DFT results

crystal, symmetry, case, method, remark, result
amorphous In-Ga oxide (In:Ga = 1:5), -, "O atom (neighbours Ga at 1.86 Å (which has 4 O), Ga at 1.87 Å (5 O), In at 2.05 Å (5 O); 3.35 Å from the defect) at an O vacancy (charge 0; the missing O was bonded to 1 In and 2 Ga; nearest metals Ga at 1.3 Å, Ga at 1.4 Å, In at 2.6 Å, Ga at 3.3 Å and In at 3.7 Å)", HSE06 ΔSCF on r²SCAN geometries, not checked against measurements; a learned potential made the glass, "O 1s chemical shift in binding energy, referenced to the average of all O sites in the defect-free film 0.20 eV"
amorphous Al₂O₃/amorphous InGaZnO₄ heterostructure, -, "O atom (bonded to 1 H at 0.97 Å, 1 Zn at 2.15 Å and 2 In at 2.30 to 2.40 Å; bonded to the added H; 6.9 Å into the amorphous InGaZnO4 from the other interface) at an O vacancy with added 2 H (charge +2; 6.8 Å into the amorphous InGaZnO4 from the interface) in a stack", PBEsol ΔSCF on HSE06 geometries, atoms' shifts narrowly missed their lab check; one small model of the interface; includes a wider rearrangement of the stack; atoms move off their sites, "O 1s chemical shift relative to the same atom in the absence of the defect 2.01 eV; O 1s core-level shift in the initial-state approximation, with respect to the same atom in the absence of the defect 1.44 eV; O 1s ΔBE, final-state part (with defect minus without, same atom) 0.57 eV"
amorphous HfO2 on amorphous SiO2, -, O atom (bonded to 2 Si at 1.65 to 1.72 Å and 1 Hf at 2.40 Å; 3.5 Å from the defect's centre; 1.5 Å into the amorphous SiO2 from the interface) at interstitial H (charge +1; 0.9 Å into the amorphous SiO2 from the interface) in a stack, PBEsol ΔSCF on HSE06 geometries, atoms' shifts narrowly missed their lab check; one small model of the interface; includes this model's interface dipole, "O 1s chemical shift from the average binding energy in the bulk-like region of the amorphous HfO₂ in the absence of the defect 2.64 eV; initial-state (IS) core-level shift ΔEIS of O 1s, with the mean binding energy inside the defect-free amorphous HfO₂ taken as zero 1.59 eV; total minus initial-state O 1s BE shift, both measured from the mean line inside the amorphous HfO₂ with the defect absent 1.05 eV"
low-density amorphous InGaZnO₄ (5.53 g/cm³), -, O atom (of those within 4 Å) whose 1s level changes most at interstitial H (charge -1), LAK ΔSCF on r²SCAN geometries, "not checked against measurements; a learned potential made the glass; without the cell's charged background, about 0.2 eV higher per unit of positive charge; some sites include a lasting rearrangement of the glass; most sites probably have a lower form", "site-averaged O 1s CLS (32 sites, site BE minus mean O BE in the defect-free film) -0.43 eV; lowest O 1s core-level shift among 32 sites, relative to the mean O 1s binding energy of the defect-free film -1.12 eV; O 1s chemical shift with respect to the average O 1s binding energy in the defect-free film, highest of 32 sites 0.17 eV"
clean monoclinic HfO₂(-111) slab, -, "O atom (in C11H10Co2O5; bonded to C; one of 3 alike) of the adsorbed product of the step CCTBA → CO* + C11H10Co2O5* (CCTBA dissociates at its Co-C bond), coverage 0.76 per nm²", HSE06 ΔSCF on r²SCAN+rVV10 geometries, "not checked against measurements; the product may have lower forms; less sure, as electrons probably drifted into a level that the hole pulls down", core-level O 1s binding-energy shift (relative to O bonded to C in gaseous CCTBA) -0.63 eV
beta-Ga2O3, C2/m, "F on O's site next to Mg on Ga's site, charge 0, on the O site with 3 Ga at 1.84 to 1.94 Å and the Ga site with 6 O at 1.94 to 2.07 Å, atom: O with 2 Ga at 1.80 to 1.91 Å and 1 Mg at 2.00 Å, 2.0 Å from the defect", HSE06 ΔSCF on r²SCAN geometries, such values missed their lab check, O 1s binding energy shift with respect to the corresponding site in the pristine bulk -0.58 eV; O 1s core-level shift with respect to the site-averaged pristine bulk value -0.81 eV
hexagonal La2O3, P-3m1, "Ge on La's site next to interstitial H, charge +2, atom: O with 5 La at 2.40 to 2.81 Å, 3.6 Å from the defect", HSE06 ΔSCF on r²SCAN geometries, such values missed their lab check, O 1s binding energy shift with respect to the corresponding site in the pristine bulk -0.10 eV; O 1s core-level shift with respect to the site-averaged pristine bulk value -0.36 eV
bixbyite In2O3, Ia-3, "Mo on In's site next to interstitial O, charge +1, on the In site with 6 O at 2.13 to 2.23 Å, atom: O with 1 Mo at 1.80 Å, 2 In at 2.22 to 2.35 Å and 1 O at 2.32 Å, part of the defect", r²SCAN ΔSCF, such values missed their lab check, O 1s core-level shift (CLS) referenced to the ideal bulk crystal 0.51 eV; initial-state term of ΔEB(O 1s) (defective minus perfect crystal) 0.89 eV; ΔEB(O 1s) due to final-state effects (vs. the pristine host) -0.38 eV
"Si(100)-(2×1), with one OH and one H on each dimer, and every OH on the same side of the row", -, "O atom (in a molecule with no bond to the surface; bonded to C and Si; accepting 2 H bonds from O) of intact adsorbed SiMe3(OEt), coverage 0.85 per nm²", PBEsol ΔSCF on r²SCAN+rVV10 geometries, "not checked against measurements; the surface is metastable, as it has a lower form", core-level O 1s binding-energy shift (relative to O bonded to C and Si in gaseous SiMe3(OEt)) 0.14 eV
"distorted, bare (100) slab of cubic TaN", -, "O atom (bonded to C and Si, and to Ta of the surface; O-C 1.43 Å, O-Si 1.84 Å, O-surface Ta 2.21 Å; one of 2 alike) of intact adsorbed Si(OEt)4, coverage 0.65 per nm²", r²SCAN ΔSCF on r²SCAN+rVV10 geometries, "not checked against measurements; the thin slab distorts; the surface is metastable, as it has a lower form; the slab is probably too thin, so it may be 0.4 eV off; the hole is probably overscreened in this small cell", "core-level O 1s binding-energy shift (relative to O bonded to C and Si in gaseous Si(OEt)4, after adding the adsorbate-free surface's work function) -1.28 eV; final-state (screening) part of the O 1s shift (relative to O bonded to C and Si in gaseous Si(OEt)4, after adding the adsorbate-free surface's work function) -2.44 eV"
4H-silicon carbide, -, "complex of a Cl substitutional on C and O in an interstitial position (Cl_C–Oᵢ), 4H polytype, charge +3, on the C site with 4 Si at 1.88 to 1.90 Å, atom: O with 1 C at 1.43 Å and 1 Si at 1.62 Å, part of the defect", PBEsol ΔSCF on r²SCAN geometries, such values missed their lab check, O 1s binding energy minus that of oxygen substituting for carbon in charge state +2 -0.95 eV
amorphous In-Zn oxide (In:Zn = 1:3), -, "O atom (neighbours Zn at 1.88 Å (which has 4 O), Zn at 1.95 Å (4 O), Zn at 1.96 Å (4 O)), defect-free, quenched sample 5", r²SCAN ΔSCF, not checked against measurements; a learned potential made the glass, "O 1s chemical shift in binding energy, referenced to the average of all O sites in the defect-free film -0.24 eV"